{"compound": "Br atom loss from gaseous SbClBr2 to form SbClBr", "method": "CCSD(T)//ωB97X-D3(BJ)", "remark": "not checked against measurements", "bond dissociation energy at 0 K [eV]": 2.74}
{"compound": "separation of gas-phase Ti(OH) into neutral Ti and OH fragments", "method": "CCSD(T)//ωB97X-D3(BJ)", "remark": "not checked against measurements; a ground state's spin is unsure", "bond dissociation energy at 0 K [eV]": 4.37}
{"compound": "the gas-phase dissociation In(SiH3) → In + SiH3", "method": "r²SCAN-D4//ωB97X-D3(BJ)", "remark": "not checked against measurements", "bond dissociation energy at 0 K [eV]": 1.92}
{"compound": "F atom loss from gaseous ReF4 to form ReF3", "method": "ωB97M-V//ωB97X-D3(BJ)", "remark": "not checked against measurements", "bond dissociation energy at 0 K [eV]": 4.56}
{"compound": "the gas-phase dissociation Te(CF3)2 → Te(CF3) + CF3", "method": "PBE0-D3(BJ)//ωB97X-D3(BJ)", "remark": "not checked against measurements", "bond dissociation energy at 0 K [eV]": 2.07}
{"compound": "the gas-phase dissociation SnMe3I → SnMe3 + I", "method": "CCSD(T)//ωB97X-D3(BJ)", "remark": "not checked against measurements", "bond dissociation energy at 0 K [eV]": 3.04}
{"compound": "Br atom loss from gaseous AsClBr2 to form AsClBr", "method": "CCSD(T)//ωB97X-D3(BJ)", "remark": "not checked against measurements", "bond dissociation energy at 0 K [eV]": 2.50}
{"compound": "gas-phase dissociation GeCpCl3 → GeCpCl2 + Cl", "method": "PBE0-D3(BJ)//ωB97X-D3(BJ)", "remark": "not checked against measurements", "bond dissociation energy at 0 K [eV]": 3.86}
{"compound": "loss of C2H4 from WCl5(C2H4) to give WCl5 in the gas phase", "method": "r²SCAN-D4//ωB97X-D3(BJ)", "remark": "not checked against measurements", "bond dissociation energy at 0 K [eV]": 0.34}
{"compound": "gas-phase dissociation VCl3(OEt) → VCl3 + OEt", "method": "B2GP-PLYP-D3(BJ)//ωB97X-D3(BJ)", "remark": "not checked against measurements; a structure keeps a stray imaginary mode", "bond dissociation energy at 0 K [eV]": 3.65}
{"compound": "gas-phase dissociation Co(C2Me2)(CO)(NO) → Co(C2Me2)(CO) + NO", "system": "C2Me2: 2-butyne", "method": "PBE0-D3(BJ)//ωB97X-D3(BJ)", "remark": "not checked against measurements", "bond dissociation energy at 0 K [eV]": 2.11}
{"compound": "gas-phase dissociation Si(NEtMe)(OMe)3 → Si(NEtMe)(OMe)2 + OCH3", "method": "ωB97M-V//ωB97X-D3(BJ)", "remark": "not checked against measurements", "bond dissociation energy at 0 K [eV]": 5.30}
{"compound": "F atom loss from gaseous RuF2(CO)4 to form RuF(CO)4", "method": "r²SCAN-D4//ωB97X-D3(BJ)", "remark": "not checked against measurements", "bond dissociation energy at 0 K [eV]": 3.95}
{"compound": "H atom loss from gaseous C2H5I to form CH3CHI", "system": "parent molecule: iodoethane", "method": "CCSD(T)//ωB97X-D3(BJ)", "remark": "not checked against measurements", "bond dissociation energy at 0 K [eV]": 4.17}
{"compound": "gas-phase dissociation PdCp(NH2) → Pd(NH2) + Cp", "method": "ωB97M-V//ωB97X-D3(BJ)", "remark": "not checked against measurements", "bond dissociation energy at 0 K [eV]": 2.10}
{"compound": "loss of SiH3 from GeH3(SiH3) to give GeH3 in the gas phase", "method": "r²SCAN-D4//ωB97X-D3(BJ)", "remark": "not checked against measurements", "bond dissociation energy at 0 K [eV]": 2.93}